At the PBEsol + SOC level, tetragonal TaW<sub>3</sub> (P4/mmm) shows a plasma energy of 6.6 eV, a root mean square Fermi speed of 0.83 ×10⁶ m/s, a coupling weighted logarithmic mean phonon energy of 18 meV, a coupling weighted root mean square phonon energy of 20 meV, a lambda times mean square phonon energy of 72 meV² and a phonon energy below which half of lambda lies of 20 meV.
According to r2SCAN and r2SCAN+rVV10, K2CuBr3 (Pnma) has a highest polar longitudinal frequency of 180 cm-1.
At the DFT (r2SCAN) level, hexagonal RbGe<sub>3</sub>TaO<sub>9</sub> (P-6c2) shows a vibrational free energy (50 K) of 71 meV/atom, a vibrational free energy (100 K) of 69 meV/atom, a vibrational free energy (200 K) of 57 meV/atom, a vibrational free energy (298 K) of 38 meV/atom, a vibrational free energy (600 K) of -55 meV/atom and a vibrational free energy (1000 K) of -233 meV/atom.
At the DFT (r2SCAN) level, hexagonal AgAuAl<sub>2</sub>O<sub>4</sub> (P-6m2) shows a refractive indices for light polarised (across c) of 2.666 and a refractive indices for light polarised (along c) of 2.281.